DFT results

| Compound | Space group | Case | Functional | Remark | Calculated band gap [eV] | experiment |
|---|---|---|---|---|---|---|
| InBPAs | R3m | - | r2SCAN+rVV10 | - | 0.0 | - |
| tripotassium hexafluorocobaltate | Fm3̄m | +4.5% biaxial strain in (001), no Poisson relaxation | DFT (PBE) | - | 0.4 | - |
| InGaAsSb | P3m1 | - | HSE06 hybrid DFT | - | 0.0 | - |
| ScFe6Ge6 | P6/mmm | +0.75% shear strain between [1-100] and [11-20] | DFT (PBE) | - | 0.0 | - |
| V₂ScK₂CsO₈ | P3̄m1 | -3% [112̄0] uniaxial strain | revPBE | - | 3.1 | - |
| MoWB₄ | P3̄m1 | - | WC | - | 0.0 | - |
| NbTaC₂ | C2/m | cell parameters taken from TaWC₂ | r2SCAN meta-GGA | - | 0.0 | - |
| beta-plumbous fluoride | - | - | GW (G0W0 from PBEsol) | - | 6.3 | band gap = 5.0 eV (cubic) |
| H₂CdSiO₄ | Pm | - | DFT-LDA | - | 2.3 | - |
| Sn₂S₃Te | C2 | external pressure of 1.5 GPa | GW (G0W0 from PBE) | - | 2.0 | - |
| Hg₁₃Fe | C2/m | - | DFT (PBEsol) | - | 0.0 | - |
| SnPbS₂ | - | atomically thin sheet, biaxial strain ε_∥ = +1.5% | DFT (PBEsol) | - | 1.5 | - |
| PbSi7C4Ge4 | P3m1 | at 7.5 GPa | DFT (PBE) | - | 0.0 | - |
| SnZrPb₂O₆ | R3m | - | DFT (PBE) | - | 3.1 | - |
| Pt₂Sn₂S₇Se | Cm | -1% [010] uniaxial strain | DFT (PBE) | - | 0.7 | - |
| CuAu-ordered AlGaN₂ | - | - | mBJ | - | 3.7 | - |
| alpha-Ta2C | P-3m1 | -2% biaxial strain in the (0001) plane | PW91 | - | 0.0 | unstrained Ta2C (P-3m1): band gap = 0 eV (a metal, no gap) |
| CdAg₃ | P6₃/mmc | - | DFT (PBEsol) | - | 0.0 | - |
| CuSn | R3̄m | - | DFT-LDA | - | 0.0 | - |
| Cu₂PBr | P6̄m2 | external pressure of 2 GPa | DFT-LDA | - | 0.0 | - |
| InCu₂ScO₄ | P3̄m1 | -1% [11̄00] uniaxial strain | GLLB-SC | doubtful: the k-points may have missed a band edge, or a crossing of bands | 2.1 | - |
| BaPbHf2O6 | Pmm2 | +1.6% uniaxial strain along [001] | HSE06@PBE | - | 5.0 | - |
| Sr2HfSnO6 | Fm-3m | - | RPBE | - | 4.2 | - |
| MgCaAsBr | Pmm2 | - | r2SCAN meta-GGA | - | 1.5 | - |